Computed values

[GGA-PBEsol] MgPtIn, (100) film, ~14 Å thick, outermost In replaced by Al: work function = 3.87 eV
[r2SCAN meta-GGA] (1 0 0) tetragonal ScRu2P2 surface [#139], slab thickness = 4.0 Å: work function = 4.66 eV
[LAK] tetragonal RuAl5 [#140], neutral Al vacancy (V_Al) (2-fold site), 24 atoms/cell: density of states within about 0.4 eV of the Fermi level = 0.440 states/eV per atom
[GGA-PBEsol] trigonal MgCd5Se2Te4 [#156], neutral Se vacancy (V_Se) (site 2 of 2), 36-atom simulation cell, with respect to the elemental phases: formation energy = 2.77 eV